Computed values

* magnesium hafnium niobium oxide Mg16Hf7NbO32 (#12): r2SCAN meta-GGA bulk modulus 144 GPa
* NiZnGa (Pnma): r2SCAN meta-GGA bulk modulus 130 GPa
* HfSb (P213): r2SCAN meta-GGA bulk modulus 117 GPa
* Sc5GeTe4 (#87): DFT (PBEsol) bulk modulus 70 GPa